Simulation summary

compound	space group	case	theory	remark	result
Al(C2H5)2Cp adsorbed on Al/Cu-terminated η2-CuAl(001) (axes b < c < a)	-	-	rev-vdW-DF2	this method missed its lab check on binding energies; an adsorbate's ring lies on the surface, and has nearly left its metal	Gibbs adsorption energy within the harmonic approximation at 200 °C and 10 Pa -0.07 eV; Gibbs adsorption energy within the harmonic approximation at 300 °C and 10 Pa 0.26 eV; Gibbs adsorption energy within the harmonic approximation at 400 °C and 10 Pa 0.58 eV
CoSi2	Fm-3m	randomly placed Ir atoms on Co sites, 2.9 per 100 lattice sites, or 9% of the Co sites, atoms at rest, averaged over directions	LDA + Kubo-Greenwood on PBEsol geometries	the extrapolation to zero broadening is over 20% unsure	ρ_res 6.9 μΩ·cm; specific residual resistivity of the defects ρ0/c 2.4 μΩ cm per % of sites
monoclinic HfO2	P21/c	Lu-In pair (Lu_Hf–In_Hf), charge -1, spin 1/2, about C1 symmetry, nucleus: O with 1 Hf at 2.10 Å, 1 Lu at 2.23 Å and 1 In at 2.28 Å, with the most spin	HSE06	this charge is never the stable one	¹⁷O Fermi contact term -42.9 MHz; anisotropic ¹⁷O hyperfine coupling constant b (A∥ = a + 2b) -124 MHz; ¹⁷O CQ -14.9 MHz; EFG asymmetry (Vxx − Vyy)/Vzz 0.13; integrated spin magnetization in the atom's Voronoi volume 0.843 electrons; s-projected spin magnetization within the atom's PAW sphere 0.011 electrons
sapphire (Al2O3)	-	interstitial Rh (Rh_i), charge +2, spin 1/2, about Ci symmetry, nucleus: Al with 6 O at 1.82 to 1.99 Å, 3.73 Å from the atom with the most spin, mean of 2 alike	PBEsol on HSE06 geometries	the isotropic part lacks core polarization	²⁷Al Fermi contact coupling A_iso 10.7 MHz; ²⁷Al anisotropic hyperfine constant b (A∥ = a + 2b) 1.27 MHz
thermal ALD of Ti5Si3 on Si/Ti-terminated Ti5Si3(0001) from Ti(N(CH3)2)2Cl2, then SiH4, then H2	-	doses: 10 Pa for 2 s then 100 Pa for 10 s then 100 Pa for 10 s, with 5 s purges	a mean-field microkinetic model on optB88-vdW//rev-vdW-DF2 (worse than guessing on published processes)	this model missed its lab check; growth from the precursor alone may be false; the model has no sink for the precursor's carbon, so any that stays limits growth; no growth of Ti5Si3, with solid SiC favoured; that may be false, as this functional puts deposition too far uphill	net growth per cycle (GPC) of Si at 300 °C 0.062 atoms/nm²; net growth per cycle (GPC) of Ti at 300 °C 0.031 atoms/nm²
cyclo[CH(SiI)CHCHCHCH] adsorbed on a Si/Ti-terminated C54-TiSi2(131) slab (axes a < b < c)	-	-	optB88-vdW//rev-vdW-DF2	the same calculation in rev-vdW-DF2 missed its lab check	formation energy referenced to gas-phase HI, SiH4, CH4 and H2 2.89 eV
4H-SiC(000-1) slab whose top-layer C atoms are each capped with a single H	-	etch step (*Si)3CH + CF3(g) → (*Si)3C• + CHF3(g) (CF3• taking H), lateral cell size: 0.98 nm²	RPBE//r2SCAN+rVV10	not checked against measurements; on the hexagonally stacked one of this polytype's two terraces	initial-state adsorption energy Ead (negative for binding) 0.10 eV; net energy change from isolated reactants to isolated products -0.30 eV; energy of reaction from infinitely separated reactants to surface-bound products prior to desorption -0.32 eV; energy required to desorb the volatile reaction product 0.02 eV
MgAl2O4 spinel	-	substitutional P on the Mg site (P_Mg)	r2SCAN	-	shortest P–O bond length, q = +3 1.56 Å; off-center distance of the P dopant, charge state +3 0.01 Å; shortest P–O bond length, q = +1 1.64 Å; off-center distance of the P dopant, charge state +1 1.01 Å; shortest P–O bond length, q = 0 1.89 Å; off-center distance of the P dopant, charge state 0 0.69 Å
beta-Ga2O3	C2/m	K on Ga's site, on the Ga site with 6 O neighbours at a mean 2.00 Å, net spin 1 μB at charge +1 and 0 μB at charge 0	HISS	the same atoms are lower as another defect; the host also self-traps holes; from an extrapolated curve; such barriers missed their lab check, and real ones can be far lower	classical hole capture barrier at charge 0 from the configuration coordinate diagram 0.03 eV
bare amorphous InGaZnO4	-	one impact of a neutral 35 eV Ar atom, incident along the normal, aimed at a point 0.1 Å from the middle of the widest gap between the top atoms, on a line that passes 1.13 Å from O 1.8 Å below the top and 1.83 Å from Zn 2.4 Å below the top, slab at 0 K	r2SCAN molecular dynamics	not checked against measurements; one trajectory, not a mean; a learned potential made the glass	count of broken slab bonds among the remaining atoms after relaxation 10; new-bond count of the slab between retained atoms, after relaxing 13
elementary step CH3CHOH* + * → CH3COH* + H* on Pt(111)	-	-	r2SCAN+rVV10//rev-vdW-DF2	not checked against measurements	ΔrE for separately adsorbed species -0.54 eV
O(2×1)/Mo(110) with threefold-hollow adsorption at θ_O = 0.5	-	Cl atom (in Cl4W; bonded to W, and to 2 Mo of the surface) of reacted WCl5 (split into Cl4W (on Mo and O) and Cl (on Mo)), θ = 0.89 nm⁻²	r2SCAN on r2SCAN+rVV10 geometries	other products may be lower	Q_Bader of Cl (ground state) -0.56 e; Bader charge on Cl in the core-hole state, including the charge of the hole -0.04 e; Bader electrons gained by the adsorbate upon core-hole creation (overestimates the charge transfer) 0.63
the reaction 3 WOF4(g) + 3 CO(g) → W(s) + 2 WF6(g) + 3 CO2(g)	-	-	optB88-vdW//rev-vdW-DF2	this method missed its lab check, putting depositions too far uphill	reaction energy (electronic) -1.22 eV; thermodynamic driving force as ΔG of reaction at 200 °C, each gas at 1 bar 0.17 eV; thermodynamic driving force as ΔG of reaction at 300 °C, each gas at 1 bar 0.42 eV; thermodynamic driving force as ΔG of reaction at 400 °C, each gas at 1 bar 0.66 eV
uncovered (100) face of copper	-	Si atom (in H8NSi3; bonded to 2 H and N, and to 4 Cu of the surface) of reacted trisilylamine (split into H8NSi3 (on Cu) and H (on Cu)), θ = 0.99 nm⁻²	RPBE ΔSCF on r2SCAN+rVV10 geometries	its lab check passed, but had no case like this; other products may be lower	Si 2p3/2 BE (vs. EF, one-point calibration to experiment) 100.41 eV
HfO2 on GaN(0001)	-	N atom (bonded to 4 Ga at 1.88 to 2.04 Å; 1.9 Å from the defect's centre; 1.5 Å into the GaN from the interface at the Ga face (0001) of GaN) at a Ga dangling bond (backed by three N) (charge +1; 1.2 Å into the GaN from the interface at the Ga face (0001) of GaN) in a stack	HSE06 ΔSCF	atoms' shifts narrowly missed their lab check; one small model of the interface	N 1s binding energy shift referenced to the average in the interior of defect-free GaN 0.82 eV
baddeleyite (ZrO2)	-	substitutional C on the O site (C_O), on O bonded to 3 Zr at 2.09 Å on average, magnetization 1 μB per cell at charge +1 and 0 μB per cell at charge 0, not the lowest-energy form at charge 0	HSE06	one charge is never the lowest (negative U); the host also self-traps holes; such energies were too low in their lab check	Eem for hole capture at q = 0 (vertical, if radiative) 2.42 eV; E_opt (vertical), hole photoionization to the valence band from charge +1 4.50 eV